Calculated properties

We ran DFT (r2SCAN) on SnSi4Ge5 (I-4m2) and found that its mean electron mass is 0.29 electron masses.
When beta-tritin tetranitride is calculated with mBJ, the mean electron mass is 0.15 electron masses.
When ilmenite-type ZnGeO3 (R-3) is calculated with GLLB-SC, the mean electron mass is 0.27 electron masses.
We ran SCAN on HfWO5 (C2) and found that its mean electron mass is 2.25 electron masses.
We ran DFT-PBE on Ti2Si3C5 (P3m1) (-0.5% uniaxial strain along [0001]) (remark: doubtful) and found that its mean electron mass is 0.92 electron masses.
We ran GFN1-xTB (tight binding) on ordered WS0.5Se1.5 (No. 12) (applied [010]–[100] shear of +4.5%) (remark: doubtful) and found that its mean electron mass is 0.62 electron masses.
When ordered Ga1.5Al1.5Sb1.5As0.5Bi (No. 8) (under 6 GPa pressure) is calculated with DFT (LDA) (remark: doubtful), the mean electron mass is 0.17 electron masses.
When MgSn3O4 (No. 99) is calculated with vdW-DF-cx, the mean electron mass is 0.49 electron masses.
We ran DFT (r2SCAN) on ordered Hf0.25Ti0.75NCl (No. 35) and found that its mean electron mass is 0.50 electron masses.
We ran vdW-DF-C09 on InGaAl5As7 (No. 8) (ε_[010] = +1%, uniaxial) and found that its mean electron mass is 0.08 electron masses.
We ran GLLB-SC on TiGeO4 (No. 47) and found that its mean electron mass is 0.52 electron masses.
When cubic perovskite CaHfO3 (Pm-3m) is calculated with DFT (r2SCAN), the mean electron mass is 0.51 electron masses.
When KZnLaH6 (No. 156) is calculated with PBE+U, the mean electron mass is 0.56 electron masses.
We ran DFT (LDA) on ordered Al0.25Ga0.75Sb0.25P0.75 (No. 160) and found that its mean electron mass is 0.12 electron masses.
When LaPb2TaO6 (No. 12) ((001) plane strained biaxially by -1.2%) is calculated with DFT (r2SCAN), the mean electron mass is 0.38 electron masses.
We ran DFT-PBEsol on SrCdS2O8 (No. 38) (keeping the CaCdS2O8 lattice) and found that its mean electron mass is 0.52 electron masses.
When ScGe2SbSe5 (No. 156) ((0001) plane strained biaxially by -1.5%) is calculated with rev-vdW-DF2, the mean electron mass is 0.57 electron masses.
When ordered PbZr0.5Hf0.5O3 (No. 225) is calculated with DFT (r2SCAN), the mean electron mass is 0.29 electron masses.
We ran GLLB-SC on cubic BaZrO3 (Pm-3m) and found that its mean electron mass is 0.60 electron masses.
When BaPbTi2O6 (No. 25) (ε_[001] = +2%, uniaxial) is calculated with DFT-PBEsol (remark: doubtful), the mean electron mass is 0.70 electron masses.
We ran DFT-PBE on GeSi2O6 (No. 5) (ε_[001] = -2.4%, uniaxial) and found that its mean electron mass is 0.54 electron masses.
We ran DFT (LDA) on ZrBr4 (zirconium(IV) bromide) (No. 13) (keeping the ZrCl4 lattice) and found that its mean electron mass is 1.52 electron masses.
When H2TaNbO6 (R32) is calculated with DFT-PBE, the mean electron mass is 0.55 electron masses.
We ran PBEsol+D3 on Ga3P2As (No. 156) and found that its mean electron mass is 0.09 electron masses.
We ran DFT (LDA) on InGaAlP3 (No. 44) ((001) plane strained biaxially by +3%) and found that its mean electron mass is 0.10 electron masses.
We ran DFT-PBEsol on ordered SrHf0.5Zr0.5O3 (No. 87) ((001) plane strained biaxially by +0.8%) and found that its mean electron mass is 0.65 electron masses.
When ordered In0.75Al0.25P0.5As0.5 (No. 8) ((001) plane strained biaxially by -1%) is calculated with DFT-PBEsol, the mean electron mass is 0.05 electron masses.
When CdSnGe2O7 (No. 5) (ε_[100] = +2%, uniaxial) is calculated with DFT (LDA), the mean electron mass is 0.23 electron masses.
When Li2Sr2CTe (No. 31) (+1.6% [100] uniaxial strain, lateral dimensions fixed) is calculated with DFT-PBEsol, the mean electron mass is 0.19 electron masses.
When tetragonal dimagnesium titanate ((001) plane strained biaxially by -1.5%) is calculated with AM05, the mean electron mass is 4.31 electron masses.
When PbSnO3 (Pm-3m) (on the lattice of PbTiO3) is calculated with DFT (r2SCAN) (remark: doubtful), the mean electron mass is 0.30 electron masses.
We ran TASK on TiZr2SiO8 (No. 35) (remark: doubtful) and found that its mean electron mass is 3.22 electron masses.